{"formula": "monoclinic Pd6Mn5Fe", "sg": "C2/m, no. 12", "xc": "MACE-MPA-0 (machine-learned potential)", "remark": "not the ground state", "shear modulus (Hill average) [GPa]": 43.96, "Young's modulus (Hill average) [GPa]": 117.6, "Poisson's ratio (Hill average)": 0.338, "longitudinal speed of sound in a polycrystal [km/s]": 4.487, "transverse speed of sound in a polycrystal [km/s]": 2.222, "elastic Debye temperature [K]": 300.7}